- Cs2PbF6 [P-3m1], (11-20) surface, 12.8 Å film: HISS+SOC calculated bandgap energy 6.50 eV
- ordered Ge0.125Si0.875 [C2/m], substitutional phosphorus impurity at the germanium site, 1/6 substitution: MS1 calculated gap between the highest occupied and lowest unoccupied levels 0.000 eV
- BaMg2PtAu [Fmm2]: HSEsol density of electronic states g(E) within roughly 0.4 eV on either side of the Fermi level 0.356 states/eV per atom
- CoAl2 [P4/mmm], neutral cobalt self-interstitial, in the aluminum-rich limit, using a cell of 24 atoms: LDA E_f 0.44 eV
- Au5In [P2/m], neutral vacant gold site (site 2 of 3), supercell of 36 atoms: BEEF-vdW density of electronic states g(E) within roughly 0.4 eV on either side of the Fermi level 0.304 states/eV per atom
- AgZrPO5 [C2/c], substitutional germanium impurity at the phosphorus site, 1/4 substitution: HSE06 calculated widest band gap in the vicinity of the Fermi level 2.951 eV, calculated gap between the highest occupied and lowest unoccupied levels 1.443 eV, net spin magnetic moment per cell 1 μB, maximum local spin moment 0.429 μB
- Fe11Co [P-6m2], substitutional gallium impurity at the iron site (site 1 of 6), 2.27% Ga-doped: PBEsol (remark: doubtful: the cells may be in different spin or electronic states, so their differences needn't come from the stated change) density of electronic states g(E) within roughly 0.4 eV on either side of the Fermi level 1.213 states/eV per atom, spin polarization near the Fermi level 3.97 %, net spin magnetic moment per cell 9.201 μB, maximum local spin moment 1.486 μB
- Ni4Co8PdPt3 [P3m1]: PET-OMat-S (machine-learned potential) B_0 201 GPa
- RbTl2F7 [Cmmm], (100) surface, 10.3 Å film: N12 (remark: doubtful: it includes the strain energy of another functional's geometry) surface formation energy 0.20 J m⁻²
- NaAuO2 [Cmcm], neutral O interstitial, 48-atom cell, from the pure elements: r²SCAN E_f 0.93 eV
- ordered Mg0.5Zn0.5Se [Pmc21]: WC direction-averaged hole mass m_h (harmonic mean) 0.354 m0
- Hf3S2SeTe3 [P31m], sheet, 3 layers: rVV10 calculated bandgap energy 0.00 eV
- zircon-type YVO4, substitutional chromium impurity at the yttrium site, 1/8 substitution: r2SCANh calculated widest band gap in the vicinity of the Fermi level 3.747 eV, calculated gap between the highest occupied and lowest unoccupied levels 3.747 eV, net spin magnetic moment per cell 3 μB, maximum local spin moment 2.628 μB [measured: undoped YVO4 (I41/amd): optical gap = 4.0 eV (absorption edge, approximate)]
- TiCo2Al2 [R3m], (11-20) slab, d_slab = 6.9 Å: PET-OMat-S (machine-learned potential) (remark: doubtful: the cells may differ in a second way, such as a distortion that only some of them made, so their differences needn't come from the stated change) surface formation energy 1.46 J m⁻²
- MgHfZn2 [Fm-3m], (110) slab, d_slab = 6.9 Å: PBEsol work function φ 4.48 eV
- BeCd3S2Te2 [R3m], neutral antisite cadmium on the sulfur sublattice (next to 1 Be), supercell of 32 atoms: r2SCAN+D3(BJ) calculated widest band gap in the vicinity of the Fermi level 0.267 eV, calculated gap between the highest occupied and lowest unoccupied levels 0.037 eV